Computed values

Q: What does optB88-vdW//r2SCAN+rVV10 give for the reaction MoF6 → MoF5* + F* at a full inhibitor layer of (dimethylamino)trimethylsilane (bound by SiMe3(NMe2) → SiC5H14N* + ½ H2; 2.0 per nm²) on clean (110) facet of W (simulation cell cross-section 1.48 nm²) (remark: not checked against measurements; an unconfirmed saddle; the inhibitors move aside, over an unknown barrier)?
A: The transition-state energy referenced to the reactants at infinite separation is -3.19 eV and the increase in TS energy caused by the inhibitor, relative to the uninhibited surface, each at its best site is -0.49 eV.

Q: What does r2SCAN+rVV10 give for the reaction Ir(acac)3 → C15H20IrO6* + H* (by C-H scission; Ir(acac)3 = tris(acetylacetonato)iridium) on clean (0001) facet of Ru (simulation cell cross-section 1.57 nm²)?
A: The C–H separation at the saddle point for the bond that breaks is 1.41 Å, the lower bound on the saddle-point imaginary frequency is 752 1/cm and the ΔE_ZPE of the transition state with respect to the isolated reactants is -0.27 eV.